With transition-state theory on rev-vdW-DF2//r2SCAN+rVV10 (no better than guessing on published processes), we obtain for the initial uptake of (benzene)(1,3-cyclohexadiene)ruthenium after the inhibitor acetylacetone (enol) (100 Pa; a layer with a one-molecule gap in each cell wherever it stays) on adsorbate-free TiN(100) versus a-Si3N4 with coverages of 4.3 NH2 nm⁻² and 4.3 NH nm⁻² (precursor at 10 Pa) (remark: this method missed its lab check on sticking probabilities; first steps on ideal surfaces, not a film's selectivity; one patch of a glass that a learned potential made; the limits are for a further step that takes 1 s or no time; the slab has a lower form; this approach missed its lab check on selectivity; uptake on Si3N4 may be too low; uptake on TiN(100) is rough) a lower bound on log₁₀(r_TiN(100)/r_Si3N4) at 150 °C of -8.8, a lower bound on log₁₀(r_TiN(100)/r_Si3N4) at 250 °C of -9.4, a lower bound on log₁₀(r_TiN(100)/r_Si3N4) at 350 °C of -9.9, an upper bound on log10(r_TiN(100)/r_Si3N4) at 150 °C of 1.8, an upper bound on log10(r_TiN(100)/r_Si3N4) at 250 °C of 4.2 and an upper bound on log10(r_TiN(100)/r_Si3N4) at 350 °C of 4.7.